rev-vdW-DF2 run on CH3NHCH adsorbed on the Cu (111) facet finished: nearest-neighbour C_ads–Cu_surf distance = 1.99 Å, C–H bond distance in the adsorbate = 1.10 Å, max. C-N bond length (adsorbate) = 1.45 Å, N–H bond distance in the adsorbate = 1.03 Å